Computed values

Compound	Space group	System	Theory	Remark	Calculated band gap E_g [eV]
LiMnAsO4	Pnma	-	WC	not the ground state	0.5
ZrHfO4	Pmmn	(010) facet, 5.3 Å film	r²SCAN	-	3.0